InAs (F-43m) with Pb on 3.12% of the In sites (5.6×10²⁰ cm⁻³), periodic array of neutral dopants, at the undoped r2SCAN+rVV10 lattice, no spin-orbit coupling; LAK on r²SCAN geometries (remark: not checked against measurements; its carriers are neither clearly free nor bound); shift of the valence band maximum on doping, referenced to the host atomic cores -0.008 eV; valence-band-edge spectral weight after doping 99 %; Pb-projected weight of the valence-band edge 0.8 %; exchange splitting of the valence band maximum (minority minus majority spin) 0.019 eV
rutile GeO2 (P42/mnm) with Ti on 2.08% of the Ge sites (7.5×10²⁰ cm⁻³), periodic array of neutral dopants, at the undoped r2SCAN lattice, no spin-orbit coupling; TASK on r²SCAN geometries (remark: not checked against measurements); shift of the valence band maximum on doping, referenced to the host atomic cores -0.003 eV; valence-band-edge spectral weight after doping 100 %; Ti-projected weight of the valence-band edge 0.0 %; ΔE$_{C}$ on doping (host-core aligned) 0.092 eV; fraction of spectral weight preserved at the conduction band edge 97 %; titanium character of the conduction band edge 0.3 %
anatase TiO$_{2}$ (I41/amd) containing 1.8×10²¹ cm⁻³ substitutional Cl on O sites (3.12% site fraction), periodic array of neutral dopants, at the undoped r2SCAN lattice, site symmetry m, no spin-orbit coupling; TASK on r²SCAN geometries (remark: not checked against measurements); shift of the valence band maximum on doping, referenced to the host atomic cores -0.100 eV; valence-band-edge spectral weight after doping 79 %; Cl-projected weight of the valence-band edge 2.4 %; ΔE$_{C}$ on doping (host-core aligned) 0.117 eV; fraction of spectral weight preserved at the conduction band edge 88 %; chlorine character of the conduction band edge 0.1 %
Si (Fd-3m) with V on 0.781% of the Si sites (3.9×10²⁰ cm⁻³), periodic array of neutral dopants, at the undoped r2SCAN lattice, no spin-orbit coupling; r2SCAN (remark: not checked against measurements; its carriers are neither clearly free nor bound); shift of the valence band maximum on doping, referenced to the host atomic cores -0.011 eV; valence-band-edge spectral weight after doping 87 %; V-projected weight of the valence-band edge 9.2 %; exchange splitting of the valence band maximum (minority minus majority spin) 0.090 eV; ΔE$_{C}$ on doping (host-core aligned) 0.037 eV; fraction of spectral weight preserved at the conduction band edge 91 %
BP:O (F-43m, [O] = 1.3×10²¹ cm⁻³, 3.12% of the P sublattice), periodic array of neutral dopants, at the undoped r2SCAN lattice, site symmetry 3m, no spin-orbit coupling; HSE06 on r²SCAN geometries (remark: not checked against measurements); shift of the valence band maximum on doping, referenced to the host atomic cores -0.124 eV; valence-band-edge spectral weight after doping 83 %; O-projected weight of the valence-band edge 1.7 %; exchange splitting of the valence band maximum (minority minus majority spin) 0.052 eV; ΔE$_{C}$ on doping (host-core aligned) 0.065 eV; fraction of spectral weight preserved at the conduction band edge 84 %
InAs:Hg (F-43m, [Hg] = 1.1×10²¹ cm⁻³, 6.25% of the In sublattice), periodic array of neutral dopants, at the undoped r2SCAN+rVV10 lattice, no spin-orbit coupling; r2SCAN (remark: not checked against measurements); shift of the valence band maximum on doping, referenced to the host atomic cores 0.161 eV; valence-band-edge spectral weight after doping 94 %; Hg-projected weight of the valence-band edge 5.0 %; ΔE$_{C}$ on doping (host-core aligned) 0.056 eV; fraction of spectral weight preserved at the conduction band edge 100 %; mercury character of the conduction band edge 2.7 %
InP (F-43m) with Sb on 3.12% of the P sites (6.1×10²⁰ cm⁻³), periodic array of neutral dopants, at the undoped r2SCAN+rVV10 lattice, no spin-orbit coupling; LAK on r²SCAN geometries (remark: not checked against measurements); shift of the valence band maximum on doping, referenced to the host atomic cores 0.079 eV; valence-band-edge spectral weight after doping 93 %; Sb-projected weight of the valence-band edge 9.2 %; ΔE$_{C}$ on doping (host-core aligned) 0.027 eV; fraction of spectral weight preserved at the conduction band edge 96 %; antimony character of the conduction band edge 0.8 %
hexagonal InN (P63mc) with O substituting for 6.25% of the N atoms (2.0×10²¹ cm⁻³), periodic array of neutral dopants, at the undoped r2SCAN lattice, no spin-orbit coupling; r2SCAN (remark: not checked against measurements); shift of the valence band maximum on doping, referenced to the host atomic cores -0.074 eV; valence-band-edge spectral weight after doping 89 %; O-projected weight of the valence-band edge 0.5 %